First-principles data

When P_Sc substitutional defect at the coincidence-site interface of Al3Sc(111) and TiN(111), the latter N-terminated (energetically preferred site, 0.87 nm² of interface per solute atom, 1:4 surface cells matched at 0°, mismatch strain of -3.4% and -3.4% taken up by TiN) is calculated with r²SCAN (remark: an idealized interface, with no sites tried inside the TiN), the closest P-Al separation at the solute atom is 2.41 Å, the closest P-N separation at the solute atom is 3.19 Å, the P solute charge from Bader analysis is -2.24 e and the V_Voronoi of the P solute is 16.3 Å3.